DFT results

As substituting for S (site 1 of 3) in Ti3InS6 [P-3m1] (1 in 18) was studied in rVV10, where its density of states within about 0.4 eV of the Fermi level equals 0.390 states/eV per atom.
Within HSE06, P replacing Se (next to 3 Cu and 1 Ti) in TiCu6GeSe8 [I-4m2] (sublattice concentration 1/16) is found to have a density of states within about 0.4 eV of the Fermi level of 0.457 states/eV per atom.
Within mBEEF, a neutral Au vacancy (site 3 of 5) in Ca4Au5Si3 [Cm] (36-atom cell) (remark: doubtful: the average over energy may be far from the value at the Fermi level itself, and can even change the other way) is found to have a density of states within about 0.4 eV of the Fermi level of 0.312 states/eV per atom.
RhAl5 [I4/mcm] was studied in HSE06, where its density of states within about 0.4 eV of the Fermi level equals 0.260 states/eV per atom.
Within r2SCAN, a neutral Sc-on-Cu antisite defect in ScCu4Al [F-43m] (24-site supercell) is found to have a density of states within about 0.4 eV of the Fermi level of 0.378 states/eV per atom.
Within vdW-DF-cx, the neutral Mg vacancy (next to 3 In, 1 Ir, 4 Mg and 3 Pd) in Mg4IrPdIn2 [P-6m2] (32-site supercell) is found to have a density of states within about 0.4 eV of the Fermi level of 0.436 states/eV per atom.
Within HISS, Zr6CN4O [C2] is found to have a density of states within about 0.4 eV of the Fermi level of 0.221 states/eV per atom and an energy of mixing from Zr6C5O and Zr6N5O in the C2/m structure of -33.79 meV/atom.
Within HSE06, Ge substituting for In in BaCa2Mg2In2 [R-3m] (1 in 8) is found to have a density of states within about 0.4 eV of the Fermi level of 0.350 states/eV per atom.
Within vdW-DF3-opt2, a neutral Au-on-Ag antisite defect in Au4AgZn2Al [R-3m] (32-site supercell) is found to have a density of states within about 0.4 eV of the Fermi level of 0.271 states/eV per atom.
Within HSE06, Ni replacing Cu in WPt6Cu [P4/mmm] (sublattice concentration 1/4) is found to have a density of states within about 0.4 eV of the Fermi level of 0.463 states/eV per atom, a spin polarisation near the Fermi level of -4.94 %, a net spin moment of the cell of 1.225 μB and a largest spin moment on one atom of 1.003 μB.
Within r2SCAN, a neutral In-on-Al antisite defect (site 4 of 4) in In2Al2N3Sb [Pm] (32-site supercell) is found to have a density of states within about 0.4 eV of the Fermi level of 0.117 states/eV per atom.
Within PBEsol, a neutral Y-on-Co antisite defect in Mg3Y2Co2 [Cmmm] (35-site supercell) is found to have a density of states within about 0.4 eV of the Fermi level of 0.803 states/eV per atom, a spin polarisation near the Fermi level of -4.98 %, a net spin moment of the cell of 1.257 μB and a largest spin moment on one atom of 0.382 μB.
Within r2SCAN, a neutral H interstitial in Ag6ZnGa [P4/mmm] (32-atom cell) is found to have a density of states within about 0.4 eV of the Fermi level of 0.263 states/eV per atom.
Within PBEsol, Ti replacing Sc in Sc2SnAs [R-3m] (sublattice concentration 1/14) is found to have a density of states within about 0.4 eV of the Fermi level of 0.406 states/eV per atom.
A neutral B vacancy (site 1 of 2) in TaNbFe2B2 [Amm2] (30-atom cell) was studied in HSE06, where its density of states within about 0.4 eV of the Fermi level equals 0.312 states/eV per atom, its spin polarisation near the Fermi level equals -25.11 %, its net spin moment of the cell equals 23.68 μB and its largest spin moment on one atom equals 3.031 μB.
Within MS-B86bl, Re replacing Nb in WC-type niobium nitride (sublattice concentration 1/18) is found to have a density of states within about 0.4 eV of the Fermi level of 0.133 states/eV per atom.
Within MS1, NbCo [P63/mmc] is found to have a density of states within about 0.4 eV of the Fermi level of 1.092 states/eV per atom.
Within HSEsol, I replacing Se (site 3 of 4) in NbWS2Se2 [P3m1] (sublattice concentration 1/16) (remark: doubtful: the cells may differ in a second way, such as a distortion that only some of them made, so their differences needn't come from the stated change) is found to have a density of states within about 0.4 eV of the Fermi level of 0.240 states/eV per atom.
In replacing Ru in calcium ruthenium trioxide [Cmcm] (sublattice concentration 1/6) was studied in PBEsol, where its density of states within about 0.4 eV of the Fermi level equals 0.677 states/eV per atom.
La2Rh3Zn [R-3m] was studied in BEEF-vdW, where its density of states within about 0.4 eV of the Fermi level equals 0.472 states/eV per atom.
Within PBEsol, C replacing N (site 1 of 2) in ScHf5N6 [C2/m] (sublattice concentration 1/18) is found to have a density of states within about 0.4 eV of the Fermi level of 0.276 states/eV per atom.
Within optB86b-vdW, O replacing N in BaCo2N2 [I4/mcm] (sublattice concentration 1/12) is found to have a density of states within about 0.4 eV of the Fermi level of 0.364 states/eV per atom.
Zr4GeP2 [P21/m] was studied in r2SCAN+SOC, where its density of states within about 0.4 eV of the Fermi level equals 0.449 states/eV per atom.
Cd replacing Au (6-fold site) in YPdAu4 [R3m] (25% Cd-doped) was studied in PBEsol, where its density of states within about 0.4 eV of the Fermi level equals 0.404 states/eV per atom.
Within MGGAC, a neutral S vacancy (site 7 of 8) in WTiMo2S8 [P3m1] (36-atom cell) is found to have a density of states within about 0.4 eV of the Fermi level of 0.180 states/eV per atom.
Within SCAN, C15 TaCo2 [Fd-3m] is found to have a density of states within about 0.4 eV of the Fermi level of 0.946 states/eV per atom, a spin polarisation near the Fermi level of 13.93 % and a largest spin moment on one atom of 1.400 μB.
Within SG4, La2Au3Ag [Fmmm] is found to have a density of states within about 0.4 eV of the Fermi level of 0.738 states/eV per atom.
Within r2SCAN, YRe4Si2 [P42/mnm] is found to have a density of states within about 0.4 eV of the Fermi level of 0.449 states/eV per atom.
Within r2SCAN, Sr2Pd5AuGa2 [P4mm] is found to have a density of states within about 0.4 eV of the Fermi level of 0.338 states/eV per atom.
A neutral Nb-on-Mo antisite in TiNbMo2N4 [P-6m2] (32-atom cell) was studied in HSE06, where its density of states within about 0.4 eV of the Fermi level equals 0.287 states/eV per atom.
Within r2SCAN+SOC, MnAl [Pm-3m] is found to have a density of states within about 0.4 eV of the Fermi level of 0.512 states/eV per atom, a largest spin moment on one atom of 3.277 μB and a largest orbital moment on one atom, in size of 0.013 μB. Measurements on MnAl (τ, P4/mmm) find an ordered moment of 1.94 μB (for Mn).
Within LDA, aluminum [I4/mmm] is found to have a density of states within about 0.4 eV of the Fermi level of 0.395 states/eV per atom.